DFT results

Task: estimate the rev-vdW-DF2 result for the reaction Al(N(CH3)2)F2* → Al(N(CH3)2)F* + F* on Al-terminated D023-ZrAl3(110).
Answer: d(Al–F) at the transition state for the bond being cleaved 3.26 Å, modulus of the imaginary harmonic frequency of the transition structure on a rigid slab 77 cm⁻¹, q_Bader(ads) at the TS -1.46 e and zero-point vibrational energy correction to the forward reaction barrier -0.02 eV